According to PBE+D3(BJ), ordered WS₁.₂₅Se₀.₇₅ [P3m1] has a computed min. direct gap of 0.937 eV.